Simulation summary

[HSE06 on r2SCAN geometries] amorphous In-Zn oxide (In:Zn = 1:2), Zn atom (bonded to 4 O; 3.74 Å from the defect) at an O vacancy (charge +2; the missing O was bonded to 2 In and 2 Zn; nearest metals Zn at 2.2 Å, In at 2.5 Å, In at 2.6 Å, Zn at 2.7 Å and Zn at 3.1 Å) (remark: such values missed their lab check; a learned potential made the glass): nuclear quadrupole coupling constant C_Q of ⁶⁷Zn = 17.4 MHz
[HSE06 on r2SCAN geometries] amorphous gallium zinc oxide with an atomic Ga:Zn ratio of 1:5, Zn atom (with a share of the trapped electrons; neighbours O at 2.03, 2.05 and 2.05 Å; nearest metal Zn at 2.54 Å; 1.27 Å from the defect) at an O vacancy (charge 0; the missing O was bonded to 4 Zn; nearest metals Zn at 1.3 Å, Zn at 1.7 Å, Zn at 1.8 Å, Zn at 2.9 Å and Zn at 3.5 Å) (remark: such values missed their lab check; a learned potential made the glass): nuclear quadrupole coupling constant C_Q of ⁶⁷Zn = 16.6 MHz, asymmetry parameter η of the electric field gradient tensor = 0.57
[r2SCAN with semicore states] amorphous gallium zinc oxide with an atomic Ga:Zn ratio of 1:2, Zn atom (bonded to 3 O at 1.87 to 1.92 Å), defect-free quenched configuration #7 (remark: such values missed their lab check; a learned potential made the glass): nuclear quadrupole coupling constant C_Q of ⁶⁷Zn = 52.2 MHz
[LAK on r2SCAN geometries] amorphous indium zinc oxide with an atomic In:Zn ratio of 1:5, Zn atom (bonded to 4 O; 2.93 Å from the defect) at interstitial H (charge -1; as H on metal; nearest metals Zn at 1.7 Å, Zn at 1.7 Å, Zn at 2.9 Å, Zn at 3.1 Å and Zn at 3.2 Å) (remark: such values missed their lab check; a learned potential made the glass; usually not the lowest form at this charge): nuclear quadrupole coupling constant C_Q of ⁶⁷Zn = -28.5 MHz
[HSE06 on r2SCAN geometries] amorphous oxide with a metal composition of In:Ga:Zn = 1:3:6, Zn atom (with a share of the trapped electrons; neighbours O at 1.92, 2.01 and 2.16 Å; nearest metal Zn at 2.43 Å; 1.52 Å from the defect) at an O vacancy (charge 0; the missing O was bonded to 1 Ga and 3 Zn; nearest metals Zn at 1.5 Å, Ga at 2.2 Å, Zn at 2.4 Å, Zn at 2.6 Å and Ga at 3.1 Å) (remark: such values missed their lab check; a learned potential made the glass; it may ionize in a larger cell): nuclear quadrupole coupling constant C_Q of ⁶⁷Zn = 31.5 MHz, asymmetry parameter η of the electric field gradient tensor = 0.51
[HSE06 on r2SCAN geometries] amorphous In-Ga-Zn oxide (In:Ga:Zn = 2:1:3), Zn atom (bonded to 4 O; 3.82 Å from the defect) at an O vacancy (charge +2; the missing O was bonded to 3 In and 1 Zn; nearest metals Zn at 2.1 Å, In at 2.2 Å, In at 2.4 Å, In at 2.6 Å and In at 3.5 Å) (remark: such values missed their lab check; a learned potential made the glass; includes a lasting rearrangement of the glass): nuclear quadrupole coupling constant C_Q of ⁶⁷Zn = -22.0 MHz